DFT results

[r2SCAN meta-GGA] orthorhombic Sr2PdAg3 (Pmm2): average volume of strontium atoms by Bader partitioning = 20.1 Å^3, average volume of palladium atoms by Bader partitioning = 28.7 Å^3, average volume of silver atoms by Bader partitioning = 28.6 Å^3